Simulation summary

Compound & Symmetry & Functional & Reflectance (450 nm) [%] & Reflectance (550 nm) [%] & Reflectance (633 nm) [%] & Reflectance (650 nm) [%] \\
\hline
monoclinic Ba2 Pt2 Sb1 & C2/c, No. 15 & r²SCAN+rVV10 & 41 & 42 & 48 & 48 \\
tetragonal In1 Pt12 Sn3 & P4/mmm, No. 123 & DFT (r2SCAN) & 60 & 65 & 63 & 63 \\
Ag5TeSe2 & I4/mmm & r²SCAN+rVV10 & 35 & 30 & 37 & 39 \\
trigonal Fe1 Mn1 V1 & P3m1, No. 156 & DFT (r2SCAN) & 54 & 53 & 57 & 58 \\